compound; case; method; remark; initial-state O 1s binding-energy shift (relative to its element's mean in the defect-free film) [eV]; initial-state O 1s binding-energy shift (relative to the same atom without the defect) [eV]
InGaZnO4 (amorphous, low density, 5.24 g/cm³); "O atom (bonded to 2 Ga and 2 Zn; to 2 Ga and 1 Zn without the defect; 2.75 Å from the defect) at an O vacancy holding two H (charge +2; as one H on metal and a hydroxyl; the missing O was bonded to 2 In and 2 Zn; nearest metals In at 2.0 Å, In at 2.2 Å, Zn at 2.2 Å, Zn at 2.3 Å and Ga at 3.4 Å)"; r2SCAN meta-GGA; "not checked against measurements; a learned potential made the glass; without the cell's charged background, about 0.2 eV higher per unit of positive charge; with the core hole its sign may differ"; 0.82; 0.71